Simulation summary

r2SCAN meta-GGA predicts that NpPuB4 [P6/mmm] has a tensile strain at the peak stress of 32 % and an ideal tensile strength along c of 33.87 GPa.